Simulation summary

| crystal | symmetry | functional | total energy with respect to the P4/mmm-ordered phase [meV atom⁻¹] |
|---|---|---|---|
| SnPbS₂ | Imma, no. 74 | DFT (PBEsol) | -1.395 |